formula & system & theory & remark & free-surface segregation energy from a substitutional site in bulk Mo (negative if bound) (solute at its most stable site on either fracture surface) [eV] \\
\hline
Bi at the Σ5 (310)[001] symmetric tilt grain boundary in bcc Mo & one solute atom per 0.78 nm² & r²SCAN & not checked against measurements & -4.73 \\